Formula & Symmetry & Method & Minimum pair distance r$_{min}$ around Zn sites [Å] \\
\hline
ordered Mg$_{0.5}$Zn$_{0.5}$O & No. 8 & PBEsol & 1.964 \\